Computed values

BaIrGeO6 [P312], (11-20) surface, 7.7 Å film
functional: r²SCAN
remark: not the ground state
average nearest-neighbor distance ⟨d<sub>NN</sub>⟩: 1.900 angstrom
height difference between the highest and lowest nuclei in the film: 7.753 angstrom
shortest interatomic distance: 1.706 angstrom

V3S4 [C2/m], (110) surface, 6.1 Å film
functional: DFT-LDA
remark: not the ground state
electron work function: 5.12 eV

orthorhombic PdRb<sub>2</sub>O<sub>2</sub> [Cmc2<sub>1</sub>], (010) slab, 22.3-Å-thick slab
functional: GGA-PBEsol
ionization potential: 1.84 eV

Ba4GaTaO8 [Cmmm]
functional: BEEF-vdW
heat of formation: -2.81 eV per atom

Sc2MnTiO6 [R3]
functional: WC
maximum local spin moment: 4.325 Bohr magnetons

trigonal Sn<sub>4</sub>TaS<sub>6</sub>Se<sub>4</sub> [P3m1], P<sub>S</sub> (site 6 of 6), 1 of 18 replaced
functional: HSE06+D3(BJ)
substitution energy E<sub>sub</sub>: 2.34 eV

hexagonal Co<sub>3</sub>RuNb<sub>2</sub> [P6<sub>3</sub>/mmc]
functional: GGA-PBEsol
heat of formation: -0.20 eV per atom

rhombohedral FeCrY<sub>2</sub> [R3m], Ni<sub>Cr</sub>, 1 of 7 replaced
functional: r²SCAN
density of states within about 0.4 eV of the Fermi energy: 1.038 states/eV per atom

rhombohedral CuLuO<sub>2</sub> [R-3m]
functional: r²SCAN
heat of formation: -2.58 eV per atom

HfCo2Ga [P63/mmc], neutral Ga interstitial, 32-atom cell, from the pure elements
functional: r²SCAN
remark: doubtful: the cells may be in different spin or electronic states, so their differences needn't come from the stated change
formation enthalpy: -2.46 eV

cubic Ni<sub>4</sub>IrNb [F-43m], V<sub>Nb</sub><sup>0</sup>, relative to the pure elements, supercell of 24 atoms
functional: r²SCAN
formation enthalpy: 4.91 eV

triclinic CaAsP<sub>2</sub> [P-1], V<sub>Ca</sub><sup>0</sup>, relative to the pure elements, supercell of 32 atoms
functional: HSE
remark: doubtful: it includes the strain energy of another functional's geometry
formation enthalpy: 4.15 eV

monoclinic Nb<sub>2</sub>TiZnO<sub>8</sub> [P2], Cd<sub>Zn</sub>, 1 of 4 replaced
functional: r²SCAN+D3(BJ)-ATM
substitution energy E<sub>sub</sub>: 0.68 eV

Bi2Se2Te, S substituting for Se (3-fold site) in a sheet, 7.14% S
functional: sX-LDA
calculated largest energy gap near the Fermi level: 1.203 eV
calculated electronic gap between occupied and empty levels: 1.203 eV

trigonal NiPt<sub>3</sub>Co<sub>2</sub> [P-3m1], (0001) slab, 12.9-Å-thick slab
functional: r²SCAN+rVV10
E<sub>surf</sub>: 1.58 J/m2

monoclinic Pt<sub>4</sub>HfS<sub>4</sub>Se<sub>6</sub> [C2/m], freestanding sheet, 1-layer
functional: rVV10
heat of formation: -0.51 eV per atom

cubic Zn<sub>2</sub>Pd<sub>6</sub>B [Fm-3m], (111) slab, 13.7-Å-thick slab
functional: r²SCAN
density of states within about 0.2 eV of the Fermi energy: 0.218 states/eV per atom

PtAl3 [Pnma]
functional: HSE
remark: doubtful
density of states within about 0.4 eV of the Fermi energy: 0.200 states/eV per atom

tetragonal PtCo<sub>2</sub>W [I-4m2]
functional: EAM (force field)
remark: without LO-TO splitting
maximum zone-center phonon frequency (no LO-TO splitting): 242 cm-1

orthorhombic Au<sub>2</sub>TlRbI<sub>4</sub> [I222]
functional: PET-MAD-S 1.6 (machine-learned potential)
bulk modulus B: 11 GPa

tetragonal AlGaCu [P4/nmm], (100) slab, 4.1-Å-thick slab
functional: optB88-vdW
calculated band gap: 0.00 eV

Sc4Pd2NiZn [R-3m]
functional: GGA-PBEsol
remark: without LO-TO splitting
maximum zone-center phonon frequency (no LO-TO splitting): 245 cm-1

rhombohedral GaBiO<sub>3</sub> [R-3], (11-20) slab, 7.8-Å-thick slab
functional: HSE
calculated band gap: 4.33 eV

PbSn5S6 [C2/m]
functional: GGA-PBEsol
ρ: 5.731 g/cm3
average nearest-neighbor distance ⟨d<sub>NN</sub>⟩: 2.853 angstrom
a-axis lattice constant: 7.066 angstrom
unit-cell edge length b: 12.23 angstrom
length of lattice vector c: 7.065 angstrom
β (conventional cell): 109.5 °